First-principles data

1. H interstitial near the Al2O3/4H-SiC(0001) interface, C-face (000-1) 4H-SiC/a-Al2O3 interface 2, 0.2 Å on the Al2O3 side, bonded to 1 C in the +1 state and to 1 C in the -1 state: HISS (remark: one site in one model; shallow levels aren't counted; includes a wider rearrangement of the stack) stable charge state q at EF = EV (4H-SiC) 1 e, most stable charge state when EF lies at the CBM of 4H-SiC -1 e
2. S at the C site with added H near the interface between SiO2 and 4H-SiC(11-20), Δz = 2.2 Å into 4H-SiC from interface 1: TASK (remark: one site in one model; shallow levels aren't counted) stable charge state q at EF = EV (4H-SiC) 1 e, most stable charge state when EF lies at the CBM of 4H-SiC -1 e